Relaxed structures from a DFT study of these cases:
- a 2-atom Pt cluster on bare RuO2(110)
- a single Pt adatom on bare RuO2(110)
- a 3-atom Pt cluster on bare RuO2(110)
- a 4-atom Pt cluster on bare RuO2(110)
- a 5-atom Pt cluster on bare RuO2(110)
- a 6-atom Pt cluster on bare RuO2(110)

They can include metastable forms and reference structures, such as a clean host or a free molecule. Learned potentials proposed many of the starting structures, and made any amorphous part.

A slab (O72Pt2Ru36, net moment 8.5 μB), relaxed in r2SCAN+rVV10 with the first 36 atoms held:
110
Lattice="11.253 0 0 -4.1649 10.4539 0 0 0 27.3" pbc="T T F"
O 0 0 2
O 8.684 1.742 2
O 6.114 3.484 2
O 3.544 5.227 2
O 0.975 6.969 2
O -1.595 8.711 2
O 2.367 0.725 3.229
Ru 4.342 0.871 3.229
Ru 9.968 0.871 3.229
O 6.316 1.017 3.229
O -0.202 2.467 3.229
Ru 1.772 2.613 3.229
Ru 7.399 2.613 3.229
O 3.747 2.759 3.229
O 8.481 4.21 3.229
Ru -0.797 4.356 3.229
Ru 4.829 4.356 3.229
O 1.177 4.502 3.229
O 5.912 5.952 3.229
Ru 2.259 6.098 3.229
Ru 7.886 6.098 3.229
O -1.393 6.244 3.229
O 3.342 7.694 3.229
Ru -0.31 7.84 3.229
Ru 5.316 7.84 3.229
O 7.291 7.986 3.229
O 0.772 9.437 3.229
Ru -2.88 9.582 3.229
Ru 2.747 9.582 3.229
O 4.721 9.728 3.229
O 0 0 4.457
O 8.684 1.742 4.457
O 6.114 3.484 4.457
O 3.544 5.227 4.457
O 0.975 6.969 4.457
O -1.595 8.711 4.457
O 4.344 0.869 5.106
O 1.774 2.615 5.1
O -0.796 4.357 5.104
O 7.887 6.099 5.104
O 5.317 7.842 5.1
O 2.744 9.584 5.106
Ru 5.629 0.003 6.34
Ru 3.064 1.741 6.327
Ru 0.49 3.484 6.328
Ru -2.081 5.228 6.332
Ru 6.6 6.971 6.328
Ru 4.028 8.717 6.327
Ru 0.002 0.001 6.416
O 1.975 0.147 6.374
O 6.711 1.599 6.388
Ru 8.688 1.743 6.414
O -0.59 1.888 6.374
O 4.141 3.34 6.379
Ru 6.113 3.489 6.414
O 8.09 3.632 6.382
O 1.572 5.079 6.375
Ru 3.545 5.229 6.416
O 5.517 5.378 6.373
O -0.999 6.824 6.38
Ru 0.976 6.967 6.414
O 2.95 7.116 6.374
O 7.681 8.567 6.375
Ru -1.597 8.712 6.414
O 0.379 8.857 6.381
O 5.115 10.309 6.379
O 4.322 0.87 7.573
O 1.777 2.608 7.571
O -0.794 4.357 7.57
O 7.885 6.101 7.57
O 5.31 7.842 7.571
O 2.753 9.563 7.573
O 8.716 1.755 8.334
O 6.115 3.52 8.334
O 3.543 5.226 8.344
O 0.975 6.936 8.333
O -1.626 8.699 8.333
O 7.088 10.451 8.344
Ru 1.78 2.6 9.424
Ru -0.784 4.356 9.427
Ru 7.881 6.111 9.427
Ru 5.301 7.843 9.424
O 0.759 9.418 9.428
Ru 4.325 0.855 9.479
O 6.331 1.039 9.471
Ru 2.738 9.561 9.479
O 2.375 0.728 9.648
O -0.181 2.484 9.615
Ru 7.438 2.671 9.599
O 8.509 4.25 9.601
O 1.171 4.468 9.624
O 5.92 5.978 9.615
O -1.407 6.222 9.618
O 3.341 7.703 9.649
Ru -0.313 7.836 9.629
O 7.261 7.968 9.624
Ru 9.975 0.864 9.674
O 3.74 2.733 9.658
Ru 4.82 4.359 9.675
Ru 2.26 6.089 9.669
Ru -2.888 9.579 9.669
O 4.699 9.712 9.658
O 8.7 1.755 10.754
O 6.121 3.504 10.754
O 3.542 5.225 10.795
O 0.971 6.975 10.76
O -1.589 8.708 10.761
O 7.088 10.451 10.795
Pt 6.027 0.589 11.483
Pt 1.224 10.098 13.504

A slab (O72Pt2Ru36, net moment 9.2 μB), relaxed in RPBE with the first 36 atoms held:
110
Lattice="11.253 0 0 -4.1649 10.4539 0 0 0 27.3" pbc="T T F"
O 0 0 2
O 8.684 1.742 2
O 6.114 3.484 2
O 3.544 5.227 2
O 0.975 6.969 2
O -1.595 8.711 2
O 2.367 0.725 3.229
Ru 4.342 0.871 3.229
Ru 9.968 0.871 3.229
O 6.316 1.017 3.229
O -0.202 2.467 3.229
Ru 1.772 2.613 3.229
Ru 7.399 2.613 3.229
O 3.747 2.759 3.229
O 8.481 4.21 3.229
Ru -0.797 4.356 3.229
Ru 4.829 4.356 3.229
O 1.177 4.502 3.229
O 5.912 5.952 3.229
Ru 2.259 6.098 3.229
Ru 7.886 6.098 3.229
O -1.393 6.244 3.229
O 3.342 7.694 3.229
Ru -0.31 7.84 3.229
Ru 5.316 7.84 3.229
O 7.291 7.986 3.229
O 0.772 9.437 3.229
Ru -2.88 9.582 3.229
Ru 2.747 9.582 3.229
O 4.721 9.728 3.229
O 0 0 4.457
O 8.684 1.742 4.457
O 6.114 3.484 4.457
O 3.544 5.227 4.457
O 0.975 6.969 4.457
O -1.595 8.711 4.457
O 1.772 2.609 5.146
O -0.798 4.354 5.147
O 7.885 6.095 5.147
O 5.313 7.837 5.147
O 4.348 0.872 5.151
O 2.746 9.589 5.151
Ru 5.629 0.003 6.405
O 1.975 0.141 6.446
O 6.715 1.604 6.447
Ru 3.067 1.74 6.395
O -0.596 1.881 6.444
O 4.144 3.344 6.438
Ru 0.491 3.482 6.388
O 1.574 5.083 6.436
Ru -2.083 5.225 6.396
O 5.513 5.369 6.444
O -0.995 6.83 6.443
Ru 6.598 6.97 6.388
O 2.945 7.113 6.447
O 7.685 8.57 6.436
Ru 4.026 8.72 6.395
O 5.118 10.313 6.439
Ru 8.687 1.74 6.472
Ru 6.111 3.486 6.472
O 8.082 3.622 6.452
Ru 3.543 5.228 6.472
Ru 0.976 6.965 6.473
Ru -1.599 8.711 6.472
O 0.373 8.847 6.458
Ru -4.163 10.453 6.471
O 4.338 0.871 7.671
O 1.78 2.606 7.658
O -0.795 4.352 7.653
O 7.883 6.099 7.654
O 5.307 7.845 7.658
O 2.747 9.577 7.669
O 8.695 1.734 8.434
O 6.103 3.493 8.434
O 3.534 5.212 8.436
O 0.973 6.927 8.434
O -1.632 8.693 8.434
O 7.081 10.439 8.436
Ru -0.789 4.339 9.55
Ru 4.313 0.828 9.622
Ru 1.77 2.589 9.553
Ru 7.87 6.098 9.55
Ru 5.297 7.828 9.552
O 0.749 9.401 9.569
Ru 2.719 9.538 9.622
O 6.316 1.016 9.69
O -0.185 2.467 9.725
Ru 7.431 2.661 9.728
O 8.504 4.241 9.675
O 1.162 4.453 9.743
O 5.908 5.967 9.727
O -1.419 6.203 9.71
Ru -0.325 7.817 9.737
O 7.253 7.952 9.744
O 2.38 0.72 9.758
Ru 9.969 0.839 9.81
O 3.717 2.711 9.789
Ru 4.8 4.344 9.811
Ru 2.259 6.069 9.807
O 3.335 7.704 9.761
Ru -2.906 9.57 9.808
O 4.689 9.682 9.79
O 8.706 1.753 10.877
O 6.118 3.51 10.879
O 0.965 6.953 10.873
O -1.607 8.695 10.874
O 3.538 5.215 10.965
O 7.078 10.439 10.965
Pt 5.994 0.506 11.718
Pt 1.375 10.302 13.931

A slab (O72Pt3Ru36, net moment 2.5 μB), relaxed in PBEsol with the first 36 atoms held:
111
Lattice="11.253 0 0 -4.1649 10.4539 0 0 0 27.3" pbc="T T F"
O 0 0 2
O 8.684 1.742 2
O 6.114 3.484 2
O 3.544 5.227 2
O 0.975 6.969 2
O -1.595 8.711 2
O 2.367 0.725 3.229
Ru 4.342 0.871 3.229
Ru 9.968 0.871 3.229
O 6.316 1.017 3.229
O -0.202 2.467 3.229
Ru 1.772 2.613 3.229
Ru 7.399 2.613 3.229
O 3.747 2.759 3.229
O 8.481 4.21 3.229
Ru -0.797 4.356 3.229
Ru 4.829 4.356 3.229
O 1.177 4.502 3.229
O 5.912 5.952 3.229
Ru 2.259 6.098 3.229
Ru 7.886 6.098 3.229
O -1.393 6.244 3.229
O 3.342 7.694 3.229
Ru -0.31 7.84 3.229
Ru 5.316 7.84 3.229
O 7.291 7.986 3.229
O 0.772 9.437 3.229
Ru -2.88 9.582 3.229
Ru 2.747 9.582 3.229
O 4.721 9.728 3.229
O 0 0 4.457
O 8.684 1.742 4.457
O 6.114 3.484 4.457
O 3.544 5.227 4.457
O 0.975 6.969 4.457
O -1.595 8.711 4.457
O 4.35 0.866 5.108
O 1.78 2.612 5.112
O -0.792 4.355 5.114
O 7.878 6.106 5.107
O 5.312 7.846 5.11
O 2.747 9.583 5.111
Ru 3.062 1.743 6.316
Ru 0.495 3.482 6.323
Ru -2.078 5.225 6.313
Ru 6.594 6.975 6.312
Ru 4.029 8.713 6.324
Ru 1.464 10.452 6.319
Ru 11.25 0.002 6.395
O 1.968 0.137 6.372
O 6.715 1.606 6.37
Ru 8.682 1.744 6.395
O -0.6 1.882 6.372
O 4.149 3.349 6.372
Ru 6.118 3.484 6.399
O 8.085 3.624 6.365
O 1.575 5.091 6.374
Ru 3.545 5.229 6.392
O 5.515 5.363 6.367
O -0.995 6.832 6.37
Ru 0.972 6.973 6.394
O 2.942 7.109 6.373
O 7.691 8.576 6.374
Ru -1.593 8.712 6.4
O 0.373 8.851 6.366
O 5.117 10.319 6.377
O 4.342 0.869 7.542
O 1.803 2.59 7.524
O -0.82 4.362 7.55
O 7.879 6.097 7.51
O 5.308 7.848 7.548
O 2.746 9.582 7.547
O 8.66 1.745 8.319
O 6.112 3.481 8.327
O 3.585 5.24 8.314
O 0.97 7.01 8.314
O -1.587 8.732 8.33
O 7.086 10.422 8.321
O -0.166 2.453 9.291
O 1.195 4.516 9.281
Ru 4.348 0.871 9.415
Ru 7.872 6.106 9.366
Ru 5.3 7.859 9.419
Ru 2.74 9.591 9.409
Ru 1.759 2.647 9.469
Ru -0.788 4.342 9.469
O 8.48 4.258 9.532
O -1.44 6.231 9.508
O 2.392 0.77 9.593
Ru 9.968 0.884 9.577
O 6.31 1.001 9.588
Ru 7.42 2.631 9.62
O 3.732 2.728 9.576
Ru 4.82 4.357 9.605
O 5.916 5.995 9.559
Ru 2.261 6.099 9.556
O 3.34 7.718 9.585
Ru -0.312 7.828 9.615
O 7.265 7.963 9.553
O 0.786 9.453 9.592
Ru -2.874 9.595 9.609
O 4.69 9.732 9.593
O 0.003 0.015 10.666
O 6.11 3.492 10.66
O 3.491 5.172 10.688
O -1.604 8.707 10.681
O 0.891 6.787 10.843
O 8.754 1.925 10.899
Pt -0.976 2.898 11.741
Pt -0.01 5.245 11.745
Pt 1.48 3.213 11.9

A slab (O72Pt3Ru36, net moment 2.5 μB), relaxed in PBEsol with the first 36 atoms held:
111
Lattice="11.253 0 0 -4.1649 10.4539 0 0 0 27.3" pbc="T T F"
O 0 0 2
O 8.684 1.742 2
O 6.114 3.484 2
O 3.544 5.227 2
O 0.975 6.969 2
O -1.595 8.711 2
O 2.367 0.725 3.229
Ru 4.342 0.871 3.229
Ru 9.968 0.871 3.229
O 6.316 1.017 3.229
O -0.202 2.467 3.229
Ru 1.772 2.613 3.229
Ru 7.399 2.613 3.229
O 3.747 2.759 3.229
O 8.481 4.21 3.229
Ru -0.797 4.356 3.229
Ru 4.829 4.356 3.229
O 1.177 4.502 3.229
O 5.912 5.952 3.229
Ru 2.259 6.098 3.229
Ru 7.886 6.098 3.229
O -1.393 6.244 3.229
O 3.342 7.694 3.229
Ru -0.31 7.84 3.229
Ru 5.316 7.84 3.229
O 7.291 7.986 3.229
O 0.772 9.437 3.229
Ru -2.88 9.582 3.229
Ru 2.747 9.582 3.229
O 4.721 9.728 3.229
O 0 0 4.457
O 8.684 1.742 4.457
O 6.114 3.484 4.457
O 3.544 5.227 4.457
O 0.975 6.969 4.457
O -1.595 8.711 4.457
O 4.341 0.88 5.104
O 1.768 2.623 5.105
O -0.796 4.362 5.11
O 7.889 6.102 5.111
O 5.324 7.842 5.114
O 2.756 9.584 5.113
Ru 3.05 1.749 6.301
Ru 0.488 3.492 6.317
Ru -2.081 5.231 6.318
Ru 6.606 6.969 6.321
Ru 4.032 8.718 6.325
Ru 1.472 10.452 6.311
Ru 0.003 0.004 6.397
O 1.973 0.137 6.368
O 6.721 1.605 6.381
Ru 8.689 1.747 6.399
O -0.597 1.885 6.368
O 4.149 3.353 6.378
Ru 6.12 3.486 6.397
O 8.088 3.625 6.368
O 1.578 5.096 6.381
Ru 3.547 5.234 6.396
O 5.514 5.367 6.37
O -0.989 6.834 6.377
Ru 0.98 6.975 6.395
O 2.947 7.114 6.368
O 7.695 8.579 6.39
Ru -1.586 8.713 6.402
O 0.383 8.852 6.366
O 5.122 10.321 6.386
O 4.333 0.876 7.489
O 1.766 2.619 7.535
O -0.796 4.359 7.536
O 7.893 6.096 7.547
O 5.312 7.829 7.531
O 2.749 9.585 7.566
O 0.037 0.023 8.322
O 8.71 1.774 8.324
O 6.141 3.537 8.321
O 3.561 5.24 8.322
O 0.995 6.992 8.318
O -1.572 8.72 8.332
Ru 4.339 0.917 9.337
O 6.285 1.072 9.398
Ru 1.771 2.635 9.407
Ru -0.791 4.377 9.397
Ru 7.927 6.118 9.42
Ru 5.35 7.874 9.394
O 3.733 2.769 9.526
O 1.159 4.493 9.521
O 7.3 7.978 9.518
O 0.773 9.53 9.501
Ru 2.755 9.685 9.487
O 4.753 9.723 9.461
O 2.393 0.779 9.562
Ru 9.986 0.875 9.593
O -0.192 2.51 9.584
Ru 7.409 2.639 9.593
O 8.518 4.242 9.612
Ru 4.856 4.388 9.609
O 5.965 6.012 9.586
Ru 2.244 6.072 9.586
O -1.36 6.248 9.584
O 3.374 7.734 9.635
Ru -0.259 7.876 9.615
Ru -2.853 9.6 9.608
O 6.118 3.498 10.682
O 3.54 5.208 10.663
O -1.575 8.722 10.669
O -4.152 10.449 10.673
O 8.573 1.524 10.833
O 1.114 7.075 10.878
Pt 2.493 8.365 11.595
Pt 7.488 0.281 11.909
Pt 1.78 9.666 13.494

A slab (O72Pt3Ru36, net moment 2.6 μB), relaxed in PBEsol with the first 36 atoms held:
111
Lattice="11.253 0 0 -4.1649 10.4539 0 0 0 27.3" pbc="T T F"
O 0 0 2
O 8.684 1.742 2
O 6.114 3.484 2
O 3.544 5.227 2
O 0.975 6.969 2
O -1.595 8.711 2
O 2.367 0.725 3.229
Ru 4.342 0.871 3.229
Ru 9.968 0.871 3.229
O 6.316 1.017 3.229
O -0.202 2.467 3.229
Ru 1.772 2.613 3.229
Ru 7.399 2.613 3.229
O 3.747 2.759 3.229
O 8.481 4.21 3.229
Ru -0.797 4.356 3.229
Ru 4.829 4.356 3.229
O 1.177 4.502 3.229
O 5.912 5.952 3.229
Ru 2.259 6.098 3.229
Ru 7.886 6.098 3.229
O -1.393 6.244 3.229
O 3.342 7.694 3.229
Ru -0.31 7.84 3.229
Ru 5.316 7.84 3.229
O 7.291 7.986 3.229
O 0.772 9.437 3.229
Ru -2.88 9.582 3.229
Ru 2.747 9.582 3.229
O 4.721 9.728 3.229
O 0 0 4.457
O 8.684 1.742 4.457
O 6.114 3.484 4.457
O 3.544 5.227 4.457
O 0.975 6.969 4.457
O -1.595 8.711 4.457
O 4.346 0.869 5.111
O 1.788 2.611 5.105
O -0.799 4.354 5.106
O 7.884 6.108 5.112
O 5.31 7.844 5.112
O 2.747 9.585 5.112
Ru 5.63 0.002 6.325
Ru 3.063 1.74 6.316
Ru 0.493 3.48 6.301
Ru 9.166 5.235 6.313
Ru 6.604 6.971 6.323
Ru 4.028 8.713 6.319
Ru -0.001 0.003 6.415
O 1.967 0.142 6.382
O 6.721 1.606 6.377
Ru 8.69 1.742 6.387
O -0.596 1.881 6.365
O 4.147 3.349 6.368
Ru 6.117 3.486 6.394
O 8.084 3.625 6.366
O 1.576 5.093 6.375
Ru 3.546 5.228 6.39
O 5.517 5.363 6.372
O -0.994 6.839 6.379
Ru 0.975 6.974 6.397
O 2.944 7.108 6.363
O 7.688 8.578 6.386
Ru -1.597 8.719 6.398
O 0.371 8.854 6.375
O 5.122 10.314 6.378
O 4.352 0.874 7.546
O 1.778 2.611 7.528
O -0.777 4.356 7.496
O 7.864 6.098 7.549
O 5.314 7.844 7.537
O 2.741 9.581 7.549
O 8.697 1.739 8.309
O 6.087 3.484 8.317
O 3.563 5.25 8.311
O 1.028 7.004 8.323
O -1.598 8.743 8.328
O -0.008 0.028 8.36
O -1.353 6.241 9.308
Ru 4.347 0.878 9.414
Ru 1.808 2.613 9.397
O 8.511 4.214 9.393
Ru -0.727 4.385 9.375
Ru 5.323 7.882 9.404
Ru 2.75 9.586 9.417
O -0.136 2.515 9.544
O 1.191 4.487 9.536
Ru 7.91 6.147 9.466
O 7.262 7.999 9.521
O 2.404 0.734 9.607
O 6.31 0.987 9.554
Ru 9.969 0.957 9.648
Ru 7.376 2.566 9.558
O 3.751 2.751 9.564
Ru 4.84 4.4 9.611
O 5.95 6.024 9.598
Ru 2.293 6.109 9.612
O 3.378 7.736 9.591
Ru -0.312 7.838 9.577
O 0.772 9.47 9.595
Ru -2.89 9.575 9.627
O 4.697 9.76 9.61
O 6.122 3.493 10.63
O 0.967 6.956 10.632
O 0.002 0.04 10.666
O 3.554 5.236 10.736
O 8.783 2.078 10.874
O -1.751 8.392 10.878
Pt 8.951 4.205 11.413
Pt -2.279 6.719 11.851
Pt 8.944 5.058 13.668

A slab (O72Pt3Ru36, net moment 3.2 μB), relaxed in PBEsol with the first 36 atoms held:
111
Lattice="11.253 0 0 -4.1649 10.4539 0 0 0 27.3" pbc="T T F"
O 0 0 2
O 8.684 1.742 2
O 6.114 3.484 2
O 3.544 5.227 2
O 0.975 6.969 2
O -1.595 8.711 2
O 2.367 0.725 3.229
Ru 4.342 0.871 3.229
Ru 9.968 0.871 3.229
O 6.316 1.017 3.229
O -0.202 2.467 3.229
Ru 1.772 2.613 3.229
Ru 7.399 2.613 3.229
O 3.747 2.759 3.229
O 8.481 4.21 3.229
Ru -0.797 4.356 3.229
Ru 4.829 4.356 3.229
O 1.177 4.502 3.229
O 5.912 5.952 3.229
Ru 2.259 6.098 3.229
Ru 7.886 6.098 3.229
O -1.393 6.244 3.229
O 3.342 7.694 3.229
Ru -0.31 7.84 3.229
Ru 5.316 7.84 3.229
O 7.291 7.986 3.229
O 0.772 9.437 3.229
Ru -2.88 9.582 3.229
Ru 2.747 9.582 3.229
O 4.721 9.728 3.229
O 0 0 4.457
O 8.684 1.742 4.457
O 6.114 3.484 4.457
O 3.544 5.227 4.457
O 0.975 6.969 4.457
O -1.595 8.711 4.457
O 4.345 0.868 5.113
O 1.763 2.621 5.106
O -0.801 4.361 5.109
O 7.887 6.099 5.11
O 5.326 7.836 5.107
O 2.753 9.579 5.109
Ru 3.06 1.739 6.312
Ru 0.481 3.49 6.311
Ru -2.084 5.229 6.322
Ru 6.603 6.968 6.317
Ru 4.036 8.711 6.312
Ru 1.468 10.45 6.32
Ru 0.002 0.001 6.402
O 1.97 0.138 6.369
O 6.713 1.605 6.369
Ru 8.682 1.745 6.396
O -0.601 1.879 6.369
O 4.143 3.346 6.367
Ru 6.11 3.487 6.391
O 8.081 3.625 6.371
O 1.579 5.09 6.377
Ru 3.547 5.225 6.405
O 5.512 5.366 6.365
O -0.996 6.833 6.377
Ru 0.972 6.97 6.4
O 2.943 7.103 6.376
O 7.688 8.576 6.372
Ru -1.598 8.713 6.4
O 0.373 8.85 6.375
O 5.122 10.319 6.372
O 1.766 2.611 7.508
O -0.805 4.362 7.546
O 7.886 6.098 7.543
O 5.316 7.838 7.539
O 2.779 9.559 7.517
O 4.319 0.879 7.551
O 8.718 1.757 8.313
O 6.108 3.519 8.305
O 3.557 5.239 8.332
O 0.974 6.933 8.324
O -1.621 8.71 8.321
O 7.079 10.451 8.327
O 6.332 1.023 9.29
O 0.811 9.415 9.27
Ru 1.757 2.615 9.365
Ru -0.817 4.371 9.419
Ru 7.88 6.103 9.404
Ru 5.319 7.834 9.414
O 2.361 0.766 9.529
Ru 4.349 0.848 9.472
O 3.699 2.739 9.516
Ru 2.734 9.61 9.457
Ru 9.953 0.871 9.604
O -0.199 2.508 9.555
Ru 7.384 2.62 9.56
O 8.474 4.233 9.586
Ru 4.838 4.329 9.62
O 1.148 4.472 9.553
O 5.93 5.963 9.591
Ru 2.265 6.102 9.61
O -1.42 6.247 9.593
O 3.365 7.732 9.585
Ru -0.306 7.849 9.578
O 7.278 7.967 9.584
Ru -2.867 9.596 9.619
O 4.703 9.694 9.572
O 11.238 0.001 10.657
O 8.627 1.697 10.67
O 3.544 5.218 10.667
O 0.979 6.97 10.671
O 6.023 3.283 10.871
O -1.551 8.887 10.896
Pt -0.01 9.826 11.716
Pt 5.138 1.712 11.756
Pt 2.441 10.128 11.911

A slab (O72Pt3Ru36, net moment 4 μB), relaxed in PBEsol with the first 36 atoms held:
111
Lattice="11.253 0 0 -4.1649 10.4539 0 0 0 27.3" pbc="T T F"
O 0 0 2
O 8.684 1.742 2
O 6.114 3.484 2
O 3.544 5.227 2
O 0.975 6.969 2
O -1.595 8.711 2
O 2.367 0.725 3.229
Ru 4.342 0.871 3.229
Ru 9.968 0.871 3.229
O 6.316 1.017 3.229
O -0.202 2.467 3.229
Ru 1.772 2.613 3.229
Ru 7.399 2.613 3.229
O 3.747 2.759 3.229
O 8.481 4.21 3.229
Ru -0.797 4.356 3.229
Ru 4.829 4.356 3.229
O 1.177 4.502 3.229
O 5.912 5.952 3.229
Ru 2.259 6.098 3.229
Ru 7.886 6.098 3.229
O -1.393 6.244 3.229
O 3.342 7.694 3.229
Ru -0.31 7.84 3.229
Ru 5.316 7.84 3.229
O 7.291 7.986 3.229
O 0.772 9.437 3.229
Ru -2.88 9.582 3.229
Ru 2.747 9.582 3.229
O 4.721 9.728 3.229
O 0 0 4.457
O 8.684 1.742 4.457
O 6.114 3.484 4.457
O 3.544 5.227 4.457
O 0.975 6.969 4.457
O -1.595 8.711 4.457
O 4.335 0.874 5.11
O 1.764 2.619 5.108
O -0.798 4.355 5.11
O 7.89 6.093 5.109
O 5.325 7.832 5.107
O 2.743 9.585 5.113
Ru 5.62 0.003 6.32
Ru 3.053 1.742 6.313
Ru 0.486 3.486 6.317
Ru -2.08 5.225 6.322
Ru 6.608 6.963 6.311
Ru 4.028 8.714 6.312
Ru 11.251 0 6.403
O 1.966 0.135 6.373
O 6.716 1.603 6.372
Ru 8.686 1.74 6.398
O -0.599 1.878 6.37
O 4.146 3.35 6.375
Ru 6.117 3.483 6.399
O 8.085 3.62 6.375
O 1.576 5.088 6.366
Ru 3.542 5.228 6.404
O 5.511 5.362 6.375
O -0.992 6.829 6.372
Ru 0.978 6.967 6.394
O 2.945 7.107 6.368
O 7.689 8.576 6.369
Ru -1.595 8.709 6.396
O 0.375 8.849 6.369
O 5.119 10.315 6.367
O 4.311 0.895 7.518
O 1.773 2.615 7.54
O -0.797 4.356 7.543
O 7.893 6.09 7.546
O 5.322 7.842 7.508
O 2.77 9.576 7.55
O 0.005 0.004 8.329
O 8.708 1.742 8.319
O 6.116 3.518 8.323
O 3.534 5.212 8.332
O 0.977 6.931 8.309
O -1.633 8.698 8.314
O 6.277 1.035 9.284
O 0.755 9.428 9.286
Ru 1.768 2.617 9.416
Ru -0.791 4.35 9.404
Ru 7.904 6.081 9.42
Ru 5.33 7.836 9.365
Ru 4.353 0.841 9.458
O 3.388 7.71 9.512
Ru 2.739 9.603 9.471
O 4.725 9.685 9.529
O 2.384 0.758 9.574
Ru 9.947 0.859 9.625
O -0.193 2.486 9.588
Ru 7.401 2.602 9.578
O 3.723 2.718 9.59
O 8.511 4.206 9.593
Ru 4.824 4.347 9.61
O 1.16 4.488 9.59
O 5.939 5.978 9.553
Ru 2.253 6.118 9.619
O -1.387 6.221 9.586
Ru -0.303 7.836 9.56
O 7.286 7.943 9.558
Ru -2.869 9.583 9.606
O 6.113 3.477 10.665
O 3.547 5.23 10.671
O -1.541 8.763 10.677
O -4.156 10.453 10.656
O 8.624 1.558 10.909
O 1.06 7.161 10.861
Pt 7.083 0.609 11.731
Pt 1.962 8.714 11.75
Pt 4.63 0.276 11.906

A slab (O72Pt3Ru36, net moment 3.7 μB), relaxed in PBEsol with the first 36 atoms held:
111
Lattice="11.253 0 0 -4.1649 10.4539 0 0 0 27.3" pbc="T T F"
O 0 0 2
O 8.684 1.742 2
O 6.114 3.484 2
O 3.544 5.227 2
O 0.975 6.969 2
O -1.595 8.711 2
O 2.367 0.725 3.229
Ru 4.342 0.871 3.229
Ru 9.968 0.871 3.229
O 6.316 1.017 3.229
O -0.202 2.467 3.229
Ru 1.772 2.613 3.229
Ru 7.399 2.613 3.229
O 3.747 2.759 3.229
O 8.481 4.21 3.229
Ru -0.797 4.356 3.229
Ru 4.829 4.356 3.229
O 1.177 4.502 3.229
O 5.912 5.952 3.229
Ru 2.259 6.098 3.229
Ru 7.886 6.098 3.229
O -1.393 6.244 3.229
O 3.342 7.694 3.229
Ru -0.31 7.84 3.229
Ru 5.316 7.84 3.229
O 7.291 7.986 3.229
O 0.772 9.437 3.229
Ru -2.88 9.582 3.229
Ru 2.747 9.582 3.229
O 4.721 9.728 3.229
O 0 0 4.457
O 8.684 1.742 4.457
O 6.114 3.484 4.457
O 3.544 5.227 4.457
O 0.975 6.969 4.457
O -1.595 8.711 4.457
O 4.341 0.867 5.11
O 1.775 2.606 5.113
O -0.795 4.347 5.112
O 7.877 6.097 5.104
O 5.308 7.841 5.105
O 2.742 9.58 5.109
Ru 3.06 1.739 6.32
Ru 0.483 3.483 6.323
Ru -2.077 5.219 6.312
Ru 6.594 6.973 6.301
Ru 4.027 8.709 6.316
Ru 1.46 10.453 6.317
O 1.968 0.131 6.387
O 6.714 1.6 6.367
Ru 8.683 1.736 6.398
O -0.601 1.876 6.382
O 4.145 3.346 6.369
Ru 6.116 3.48 6.401
O 8.085 3.617 6.377
O 1.572 5.083 6.366
Ru 3.541 5.223 6.399
O 5.51 5.359 6.376
O -0.994 6.824 6.363
Ru 0.971 6.963 6.393
O 2.94 7.102 6.378
O 7.693 8.572 6.368
Ru -1.591 8.704 6.404
O 0.373 8.846 6.375
O 5.119 10.311 6.368
Ru 7.088 10.45 6.402
O 4.348 0.868 7.547
O 1.782 2.621 7.527
O 7.88 6.103 7.493
O 5.311 7.845 7.535
O 2.745 9.582 7.533
O -0.801 4.354 7.564
O 8.667 1.709 8.318
O 6.078 3.443 8.323
O 3.548 5.205 8.322
O 0.962 6.947 8.312
O -1.596 8.691 8.333
O 7.085 10.41 8.325
Ru 7.848 6.084 9.343
Ru 4.342 0.829 9.422
Ru 1.755 2.574 9.391
O 8.427 4.221 9.413
Ru 5.298 7.837 9.409
Ru 2.733 9.57 9.393
O 2.385 0.722 9.521
O -0.182 2.442 9.46
Ru -0.88 4.313 9.488
O 5.903 5.966 9.529
O -1.471 6.208 9.504
O 3.345 7.715 9.518
Ru 9.966 0.863 9.598
O 6.303 0.97 9.612
Ru 7.392 2.589 9.598
O 3.712 2.691 9.582
Ru 4.81 4.324 9.608
O 1.155 4.463 9.613
Ru 2.272 6.129 9.587
Ru -0.311 7.775 9.621
O 7.254 7.943 9.566
O 0.786 9.409 9.583
Ru -2.882 9.552 9.609
O 4.686 9.708 9.583
O 6.107 3.469 10.667
O 3.559 5.246 10.661
O -1.589 8.689 10.665
O -4.157 10.449 10.666
O 8.859 1.939 10.856
O 0.941 6.809 10.899
Pt 0.271 5.032 11.597
Pt 9.644 3.387 11.928
Pt -1.131 5.181 13.547
